crystal  space group  case  theory  result
GaFe5  Cmmm, #65  (001) face, terminated by 3 Fe, with Fe2Ga beneath and, on the other side, Fe2Ga-terminated, with 3 Fe beneath  r2SCAN  mean surface energy γ 2.21 J m-2; mean tensile surface stress τ (in-plane average) 2.3 N/m
Cu2Bi2O2TeS  P4mm, #99  (100) face, BiCuOTe-terminated, with BiCuOS beneath and, on the other side, BiCuOS-terminated, with BiCuOTe beneath  r2SCAN  mean surface energy γ 0.46 J m-2; mean tensile surface stress τ (in-plane average) -0.1 N/m
InPd2Sr5  I4/mcm, #140  (101) face, Sr-terminated, with Sr and Pd beneath and, on the other side, Sr-terminated, with Pd beneath  r2SCAN  mean surface energy γ 0.58 J m-2; mean tensile surface stress τ (in-plane average) 0.4 N/m
Ni5Co  C2/m, #12  (001) face, Ni-terminated, with Ni, Ni and Co beneath and, on the other side, Ni-terminated, with Ni and Co beneath  r2SCAN  mean surface energy γ 2.49 J m-2; mean tensile surface stress τ (in-plane average) 2.1 N/m
ordered Ga0.75Al0.25N  Cm, #8  (11-1) face, Ga2N2-terminated, with GaAlN2 beneath and, on the other side, GaAlN2-terminated, with Ga2N2 beneath  r2SCAN  mean surface energy γ 1.99 J m-2; filled surface-state position with respect to the VB maximum 0.15 eV; empty surface state depth below EC 0.37 eV; mean tensile surface stress τ (in-plane average) -1.5 N/m
NiMoP8  P-31c, #163  (10-10) face, terminated by 2 P, with 2 P and 2 Ni beneath and, on the other side, MoP4-terminated, with MoP4 beneath  r2SCAN  mean surface energy γ 1.14 J m-2; mean tensile surface stress τ (in-plane average) 0.9 N/m
Ag2MgO4  I41/a  (211) surface, ending in Ag over O and, on the other side, ending in 2 O over MgO  r2SCAN  mean surface energy γ 1.01 J m-2; mean tensile surface stress τ (in-plane average) 1.6 N/m
InRuEr2  P4/mmm, #123  (100) face, terminated by 2 Er, with RuIn beneath and, on the other side, RuIn-terminated, with 2 Er beneath  r2SCAN  mean surface energy γ 1.69 J m-2; mean tensile surface stress τ (in-plane average) 0.8 N/m